DFT results

orthorhombic intermetallic Y3Sc4Ir4 (Immm, orthorhombic) by DFT-r2SCAN => ⟨q_Bader⟩(Y) 1.66 e, ⟨q_Bader⟩(Sc) 1.44 e, ⟨q_Bader⟩(Ir) -2.69 e
monoclinic zirconium titanium gold nitride (Zr2Ti4Au3N3) (C2/c, monoclinic) by DFT-r2SCAN => ⟨q_Bader⟩(Zr) 1.77 e, ⟨q_Bader⟩(Ti) 1.56 e, ⟨q_Bader⟩(Au) -1.32 e, ⟨q_Bader⟩(N) -1.94 e
monoclinic BrRe3Se4 (P21/c, monoclinic) by DFT-r2SCAN => ⟨q_Bader⟩(Re) 0.76 e, ⟨q_Bader⟩(Se) -0.45 e, ⟨q_Bader⟩(Br) -0.48 e
orthorhombic sodium palladium arsenide (NaPd4As3) (Imm2, orthorhombic) by DFT-r2SCAN => ⟨q_Bader⟩(Na) 0.83 e, ⟨q_Bader⟩(Pd) -0.17 e, ⟨q_Bader⟩(As) -0.05 e
orthorhombic intermetallic AgAu4Ga (Imma, orthorhombic) by DFT-r2SCAN => ⟨q_Bader⟩(Ag) 0.24 e, ⟨q_Bader⟩(Au) -0.25 e, ⟨q_Bader⟩(Ga) 0.77 e
hexagonal Fe (P63/mmc, hexagonal) by DFT-r2SCAN => ⟨q_Bader⟩(Fe) 0.00 e
tetragonal Cu4GeLaP2 (P4/nmm, tetragonal) by DFT-r2SCAN => ⟨q_Bader⟩(La) 1.53 e, ⟨q_Bader⟩(Cu) 0.11 e, ⟨q_Bader⟩(Ge) -0.32 e, ⟨q_Bader⟩(P) -0.83 e
hexagonal zirconium ruthenium phosphide (Zr5Ru19P12) (P-62m, hexagonal) by DFT-r2SCAN => ⟨q_Bader⟩(Zr) 1.77 e, ⟨q_Bader⟩(Ru) -0.21 e, ⟨q_Bader⟩(P) -0.40 e
La7CuBr12 (R-3) by r2SCAN+rVV10 => ⟨q_Bader⟩(La) 1.59 e, ⟨q_Bader⟩(Cu) -2.22 e, ⟨q_Bader⟩(Br) -0.74 e
monoclinic intermetallic Pd12Pt5Au (C2/m, monoclinic) by DFT-r2SCAN => ⟨q_Bader⟩(Pd) 0.08 e, ⟨q_Bader⟩(Pt) -0.17 e, ⟨q_Bader⟩(Au) -0.12 e
orthorhombic intermetallic SrYAg10 (Pmmm, orthorhombic) by DFT-r2SCAN => ⟨q_Bader⟩(Sr) 1.43 e, ⟨q_Bader⟩(Y) 1.77 e, ⟨q_Bader⟩(Ag) -0.32 e
orthorhombic barium bismuth scandium oxide (Ba2BiScO5) (Cmc21, orthorhombic) by DFT-r2SCAN => ⟨q_Bader⟩(Ba) 1.54 e, ⟨q_Bader⟩(Bi) 1.76 e, ⟨q_Bader⟩(Sc) 2.01 e, ⟨q_Bader⟩(O) -1.37 e
K2YPuTe4 (P2/m) by r2SCAN+rVV10 => ⟨q_Bader⟩(K) 0.79 e, ⟨q_Bader⟩(Y) 1.89 e, ⟨q_Bader⟩(Pu) 1.62 e, ⟨q_Bader⟩(Te) -1.27 e
rhombohedral intermetallic Y2HfNi9 (R-3m, rhombohedral) by DFT-r2SCAN => ⟨q_Bader⟩(Y) 1.51 e, ⟨q_Bader⟩(Hf) 1.67 e, ⟨q_Bader⟩(Ni) -0.52 e
trigonal intermetallic Ti2Rh3Ga (P-3m1, trigonal) by DFT-r2SCAN => ⟨q_Bader⟩(Ti) 1.48 e, ⟨q_Bader⟩(Rh) -1.12 e, ⟨q_Bader⟩(Ga) 0.39 e
monoclinic IIrTe (P21/m, monoclinic) by r2SCAN+rVV10 => ⟨q_Bader⟩(Ir) -0.20 e, ⟨q_Bader⟩(Te) 0.31 e, ⟨q_Bader⟩(I) -0.11 e
tetragonal Cu4SSe2Te (I-4, tetragonal) by DFT-r2SCAN => ⟨q_Bader⟩(Cu) 0.46 e, ⟨q_Bader⟩(Te) -0.07 e, ⟨q_Bader⟩(Se) -0.52 e, ⟨q_Bader⟩(S) -0.74 e
rhombohedral gallium zirconium iodide (Ga2ZrI6) (R-3, rhombohedral) by r2SCAN+rVV10 => ⟨q_Bader⟩(Ga) 0.58 e, ⟨q_Bader⟩(Zr) 1.97 e, ⟨q_Bader⟩(I) -0.52 e
tetragonal intermetallic WNi15Al4 (P4/mmm, tetragonal) by DFT-r2SCAN => ⟨q_Bader⟩(W) 0.86 e, ⟨q_Bader⟩(Ni) -0.60 e, ⟨q_Bader⟩(Al) 2.02 e
TiRh2Sn2 (Pmmn) by DFT-r2SCAN => ⟨q_Bader⟩(Ti) 1.48 e, ⟨q_Bader⟩(Rh) -1.11 e, ⟨q_Bader⟩(Sn) 0.37 e
tetragonal GeSbTi (P4/nmm, tetragonal) by DFT-r2SCAN => ⟨q_Bader⟩(Ti) 1.29 e, ⟨q_Bader⟩(Ge) -0.57 e, ⟨q_Bader⟩(Sb) -0.72 e
monoclinic potassium aluminum oxide (K3AlO3) (C2/m, monoclinic) by DFT-r2SCAN => ⟨q_Bader⟩(K) 0.82 e, ⟨q_Bader⟩(Al) 2.52 e, ⟨q_Bader⟩(O) -1.66 e
Y2PdAg (P21/m) by DFT-r2SCAN => ⟨q_Bader⟩(Y) 1.62 e, ⟨q_Bader⟩(Pd) -1.82 e, ⟨q_Bader⟩(Ag) -1.43 e
monoclinic intermetallic SrMg11Ni (C2/m, monoclinic) by DFT-r2SCAN => ⟨q_Bader⟩(Sr) 1.25 e, ⟨q_Bader⟩(Ni) -5.72 e
monoclinic francium aluminum selenide (FrAlSe2) (C2/c, monoclinic) by r2SCAN+rVV10 => ⟨q_Bader⟩(Fr) 0.83 e, ⟨q_Bader⟩(Al) 2.24 e, ⟨q_Bader⟩(Se) -1.53 e
cubic barium magnesium neptunium oxide (Ba2MgNpO6) (Fm-3m, cubic) by r2SCAN+U => ⟨q_Bader⟩(Ba) 1.59 e, ⟨q_Bader⟩(Mg) 1.76 e, ⟨q_Bader⟩(Np) 2.74 e, ⟨q_Bader⟩(O) -1.28 e
monoclinic calcium platinum germanide (Ca2PtGe2) (C2/m, monoclinic) by DFT-r2SCAN => ⟨q_Bader⟩(Ca) 1.38 e, ⟨q_Bader⟩(Pt) -1.37 e, ⟨q_Bader⟩(Ge) -0.70 e
cubic Laves phase Al2Gd by DFT-r2SCAN => ⟨q_Bader⟩(Gd) 1.15 e, ⟨q_Bader⟩(Al) -0.58 e
triclinic sodium nickel tin oxide (Na3Ni2SnO6) (P-1, triclinic) by r2SCAN+U => ⟨q_Bader⟩(Na) 0.86 e, ⟨q_Bader⟩(Ni) 1.34 e, ⟨q_Bader⟩(Sn) 2.47 e, ⟨q_Bader⟩(O) -1.29 e
HfCrGe (P-62m) by DFT-r2SCAN => ⟨q_Bader⟩(Hf) 1.41 e, ⟨q_Bader⟩(Cr) 0.24 e, ⟨q_Bader⟩(Ge) -1.65 e
tetragonal calcium scandium magnesium oxide (Ca2ScMgO) (P4/mmm, tetragonal) by DFT-r2SCAN => ⟨q_Bader⟩(Ca) 1.23 e, ⟨q_Bader⟩(Sc) 0.51 e, ⟨q_Bader⟩(Mg) -1.41 e, ⟨q_Bader⟩(O) -1.56 e
MgZrAu2 (Fm-3m) by DFT-r2SCAN => ⟨q_Bader⟩(Mg) 1.60 e, ⟨q_Bader⟩(Zr) 1.73 e, ⟨q_Bader⟩(Au) -1.67 e